Calculated properties

r2SCAN+rVV10 gives VCl2 (Pmma) a magnetization M of 0.00 μB per atom.

DFT-PBE gives CsAgZrTe3 (cesium silver zirconium telluride) (Cmcm) a magnetization M of 0.00 μB per atom.

DFT-r2SCAN predicts that intermetallic ReBe2 (P6_3/mmc) has a magnetization M of 0.00 μB per atom.

DFT-r2SCAN gives intermetallic Gd4Mg2Cu3 (Cmmm) a magnetization M of 0.00 μB per atom.

DFT-r2SCAN predicts that lithium hexafluoroarsenate(V) (LiAsF6) (R-3) has a magnetization M of 0.00 μB per atom.

r2SCAN+rVV10 gives CdSnSeCl2 (Cmcm) a magnetization M of 0.00 μB per atom.

DFT-PBE predicts that defect chalcopyrite cadmium aluminum sulfide has a magnetization M of 0.00 μB per atom.

r2SCAN+rVV10 gives PbGa2O4 (lead gallium oxide) (Ama2) a magnetization M of 0.00 μB per atom.

DFT-r2SCAN gives Ni2RuSe6 (Pbca) a magnetization M of 0.00 μB per atom.

r2SCAN+rVV10 predicts that Cs2CuO3 (cesium copper oxide) (C2/c) has a magnetization M of 0.50 μB per atom.

r2SCAN+D4 predicts that (SI2)(POI3) (P1) has a magnetization M of 0.00 μB per atom.

DFT-r2SCAN gives K4Y3U2S10 (potassium yttrium uranium sulfide) (R-3m) (remark: the magnetic order is undecided) a magnetization M of 0.26 μB per atom.